{"compound": "inverse spinel dizinc stannate", "space_group": "Imma", "method": "r²SCAN", "computed band gap [eV]": 1.6}
{"compound": "scheelite-type LuVO4", "space_group": "I41/a", "method": "r²SCAN", "formation energy [eV/atom]": -3.2}
{"compound": "LaCrO3", "space_group": "Pnma", "system": "(100) surface", "method": "r²SCAN", "surface energy [J/m2]": 1.6}
{"compound": "Al6In17LuO36", "space_group": "P1", "method": "r²SCAN", "formation energy [eV/atom]": -2.3}
{"compound": "Ga4HgAs4S", "space_group": "R3m", "method": "r²SCAN+rVV10", "volume [Å³/atom]": 23}
{"compound": "SnNi3La3", "space_group": "P63/m", "method": "r²SCAN", "bulk modulus [GPa]": 47}
{"compound": "Ga2Au2ZrHf", "space_group": "P-6m2", "method": "r²SCAN+rVV10", "volume [Å³/atom]": 18}
{"compound": "BeHgSe2", "space_group": "I-42d", "method": "HSE", "computed least direct gap [eV]": 1.90, "computed band gap with spin-orbit coupling [eV]": 1.80}
{"compound": "scandium sesquitelluride", "space_group": "Fddd", "system": "H at an interstitial site (H(i))", "method": "r²SCAN+rVV10, against HSE06's band edges", "defect's deepest level, from the nearer band edge [eV]": 0.29, "defect's donor level, below the conduction-band bottom [eV]": 0.29, "defect's acceptor level, above the valence-band top [eV]": 0.31, "formation energy of interstitial H⁺ at the valence-band top [eV]": 1.47}
{"compound": "ordered In0.5Ga1.5O3", "space_group": "P-1", "system": "Ga vacancy (VGa)", "method": "the study of a defect (r²SCAN, against HSE06's band edges, with one trapped carrier's self-interaction removed)", "defect's formation energy in mid-gap, under the growth that favours it [eV]": 5.75}
{"compound": "Y4BBr5", "space_group": "C2/m", "method": "r²SCAN+rVV10", "net magnetic moment [μB/atom]": 0.0}
{"compound": "La5Ge3N(1 2 0)", "space_group": "Pnma", "method": "r²SCAN+rVV10", "surface energy [J/m2]": 1.1}